Computed values

Q: What does r²SCAN with the coupling to phonons give for Zr$_{8}$O$_{2}$N$_{3}$ (space group C2/m)?
A: The r2SCAN Sommerfeld coefficient is 22.55 mJ/(mol K²).

Q: What does DFT-r2SCAN give for SrO3 (space group Aea2)?
A: The lattice thermal conductivity along the most conductive direction at 300 K (BTE, r2SCAN) is 2.60 W/m·K.

Task: estimate the isotropic Eliashberg theory in PBEsol result for BaCd$_{4}$Ge$_{2}$ (space group Cmmm).
Answer: superconducting T$_{c}$ within the isotropic approximation to Eliashberg theory 0.2 K

Q: What does DFT-r2SCAN give for the (001) surface of Cu2BeGeS4 (space group I-42m)?
A: The surface energy σ is 0.64 J/m2.

Q: What does DFT-HSE06 give for GaAlO$_{2}$ (space group R$\bar{3}$m)?
A: The phonon thermal conductivity in the direction of highest conductivity at 300 K from HSE06 Boltzmann transport calculations is 44.17 W/m·K.

Q: What does r²SCAN, harmonic give for silver orthosilicate (space group P4$_{2}$/n)?
A: The min ω$_{opt}$(Γ) (r2SCAN, < 0 if imaginary) is 45 1/cm, the max. phonon frequency at q = 0 (r2SCAN, without NAC) is 885 1/cm, the lowest r2SCAN vibrational frequency among modes that double the unit cell (negative for an imaginary mode) is 31 1/cm, the r2SCAN most negative phonon frequency (0 if no imaginary modes) is 0 1/cm, the maximum phonon frequency (r2SCAN) is 920 1/cm and the average phonon frequency (r2SCAN) is 314 1/cm.

Task: estimate the DFT-r2SCAN result for Ba$_{2}$PtAu (space group Amm2).
Answer: bulk modulus 40 GPa

Task: estimate the DFT-r2SCAN result for Y$_{3}$Pd$_{2}$In$_{3}$ (space group P$\bar{6}$2m).
Answer: shear modulus μ 34 GPa and Young's modulus 90 GPa

Task: estimate the r²SCAN+rVV10 result for Sr$_{2}$Bi$_{2}$Te$_{5}$ (space group P$\bar{3}$m1).
Answer: ΔE$_{f}$ -1.02 eV per atom

Task: estimate the Boltzmann equation in the hybrid HSE06 result for ZnBeTe$_{2}$ (space group P$\bar{4}$m2).
Answer: ratio of coherences' conductivity κ$_{C}$ to total lattice thermal conductivity at 300 K (Boltzmann equation, HSE06) 0.00 %, ratio of κ$_{L}$ along the most conductive direction to that along the least conductive at 300 K (Boltzmann transport, HSE06) 1.20, phonon thermal conductivity κ$_{ph}$ in the direction where it is lowest, from the Boltzmann equation with HSE06 at 300 K 18.03 W/m·K, mean ratio of phonon linewidth to phonon frequency at 300 K from the Boltzmann equation with HSE06 force constants 0.50 % and average lattice thermal conductivity at 300 K (HSE06) 20.4 W/m·K

Task: estimate the DFT-HSE06 result for SrYScTe4 (space group Pnma).
Answer: theoretical direct gap E$_{g}$^dir 1.23 eV and theoretical band gap including spin-orbit coupling 1.02 eV

Task: estimate the r²SCAN+rVV10 result for a (2$\bar{1}$$\bar{1}$3)-oriented surface of Nb$_{3}$Mo$_{3}$AlSn (space group R3).
Answer: surface energy σ 2.77 J/m2

Task: estimate the DFT-r2SCAN result for a (0001)-oriented surface of μ-Ta$_{7}$Fe$_{6}$.
Answer: surface energy σ 2.81 J/m2

Q: What does DFT-r2SCAN give for Fe$_{5}$SiB$_{2}$ (space group I4/mcm)?
A: The mass per unit volume is 6.94 g/cc, the energy above the lowest-energy combination of other phases is -3 meV/atom, the E$_{coh}$ is 5.31 eV per atom and the electronic density of states at the Fermi level N(E$_{F}$) is 0.52 per eV per atom.

Task: estimate the DFT-r2SCAN result for a (201)-oriented surface of Sc$_{2}$HfSe$_{4}$ (space group Cmmm).
Answer: E$_{vac}$ − E$_{F}$ 3.64 eV

Task: estimate the DFT-r2SCAN result for silver sulfide (space group Cmcm).
Answer: bulk modulus 35 GPa